DFT results

DFT (PBEsol) predicts that Pt on the Si site (12-fold site) in C49 titanium disilicide (space group Cmcm) (1 out of 20) has a density of states within about 0.4 eV of the Fermi level of 0.366 states/eV per atom.
r2SCAN+D3(BJ)+SOC predicts that a neutral Mo-on-V antisite (8-fold site) in V6Mo5Ir (space group Immm) (24-atom cell) has a density of states within about 0.4 eV of the Fermi level of 0.544 states/eV per atom.
DFT (PBEsol) predicts that Zn substituting for Ga (site 2 of 2) in Sc9Ga3O2 (space group P-3m1) (1 in 6) has a density of states within about 0.4 eV of the Fermi level of 0.809 states/eV per atom.
DFT (PBEsol) predicts that Sb on the Sn site in tetragonal HfCuSn (space group I4/mmm) (1 out of 10) has a density of states within about 0.4 eV of the Fermi level of 0.346 states/eV per atom.
DFT (r2SCAN) predicts that O on the C site (next to 6 V) in trigonal Nb5V3C3N5 (space group P3m1) (11.1% O substitution) has a density of states within about 0.4 eV of the Fermi level of 0.429 states/eV per atom.
DFT (r2SCAN) gives Sc on the Ta site (site 1 of 2) in trigonal Ta2TiSiC4 (space group P3m1) (1 out of 8) a density of states within about 0.4 eV of the Fermi level of 0.265 states/eV per atom.
HSE12s gives Sb substituting for Si (site 3 of 5) in VCoNi3Si7 (space group Amm2) (1 in 14) a density of states within about 0.4 eV of the Fermi level of 0.291 states/eV per atom.
hybrid DFT (HSE06) gives Sn on the Bi site in tetragonal Mg4Ag5Bi (space group P4/mmm) (1 out of 4) (remark: doubtful) a density of states within about 0.4 eV of the Fermi level of 0.224 states/eV per atom.
DFT (PBEsol) gives TaFe4In (space group F-43m) a density of states within about 0.4 eV of the Fermi level of 0.819 states/eV per atom, a spin polarisation near the Fermi level of -5.23 % and a largest spin moment on one atom of 1.800 μB.
DFT (r2SCAN) gives Pt on the Sn site in cubic IrSn2 (space group Fm-3m) (1 out of 16) a density of states within about 0.4 eV of the Fermi level of 0.427 states/eV per atom.
DFT (PBEsol) predicts that Cd on the Si site in tetragonal Hf2Si (dihafnium silicide) (space group I4/mcm) (12.5% Cd substitution) has a density of states within about 0.4 eV of the Fermi level of 0.605 states/eV per atom.
DFT (PBEsol) gives a neutral Ag vacancy in AgSn2GeAs4 (space group I-42m) (32-atom cell) a density of states within about 0.4 eV of the Fermi level of 0.344 states/eV per atom.
DFT (PBEsol) predicts that Ag on the Au site (site 5 of 7) in monoclinic Pd2Au7CuSn6 (space group Pm) (7.14% Ag substitution) (remark: doubtful: the cells may differ in a second way, such as a distortion that only some of them made, so their differences needn't come from the stated change) has a density of states within about 0.4 eV of the Fermi level of 0.345 states/eV per atom.
optB86b-vdW predicts that tetragonal Ti4IrCo (space group P4/mmm) has a density of states within about 0.4 eV of the Fermi level of 0.814 states/eV per atom and a largest spin moment on one atom of 0.000 μB.
hybrid DFT (HSE06) gives Pt on the Fe site (next to 8 Fe) in D03 Fe3Ge (16.7% Pt substitution) a density of states within about 0.4 eV of the Fermi level of 0.343 states/eV per atom, a spin polarisation near the Fermi level of -36.78 %, a net spin moment of the cell of 14.99 μB and a largest spin moment on one atom of 3.220 μB.
DFT (PBEsol) gives a neutral Cl-site vacancy in hexagonal AmCl3 (americium(III) chloride) (space group P6_3/m) (periodic cell with 24 atoms) (remark: doubtful) a density of states within about 0.4 eV of the Fermi level of 1.762 states/eV per atom and a spin polarisation near the Fermi level of 100 %.
rVV10 gives a neutral native Se interstitial in trigonal ordered Zr0.2Ti0.8Se2 (space group P-3m1) (periodic cell with 45 atoms) a density of states within about 0.4 eV of the Fermi level of 0.406 states/eV per atom.
r2SCAN+SOC gives a neutral La-site vacancy in tetragonal LaRh4Ge2 (space group P4_2/mnm) (periodic cell with 28 atoms) a density of states within about 0.4 eV of the Fermi level of 0.641 states/eV per atom.
hybrid DFT (HSE06) predicts that a neutral Ge-site vacancy (next to 2 Ge and 2 Sn) in tetragonal ordered Sn0.4Ge0.6 (space group I4_1) (periodic cell with 30 atoms) has a density of states within about 0.4 eV of the Fermi level of 0.150 states/eV per atom.
TM gives ScZr2ZnN (space group P4/mmm) a density of states within about 0.4 eV of the Fermi level of 0.466 states/eV per atom.
r2SCAN+SOC gives a neutral native Ag interstitial in tetragonal SrAgIn2Sn (space group I4mm) (periodic cell with 25 atoms) a density of states within about 0.4 eV of the Fermi level of 0.248 states/eV per atom.
hybrid DFT (HSE06) predicts that a neutral Hf vacancy (3-fold site) in Hf4SiC2 (space group P21/m) (28-atom cell) has a density of states within about 0.4 eV of the Fermi level of 0.330 states/eV per atom.
DFT (LDA) predicts that S on the Se site (next to 3 Mg and 3 Sc) in trigonal MgScSe2 (space group P-3m1) (1 out of 18) has a density of states within about 0.4 eV of the Fermi level of 0.382 states/eV per atom.
hybrid DFT (HSE06) predicts that Al on the Zn site (site 1 of 3) in tetragonal Sr2Pd3CuZn4 (space group P-4m2) (12.5% Al substitution) has a density of states within about 0.4 eV of the Fermi level of 0.368 states/eV per atom.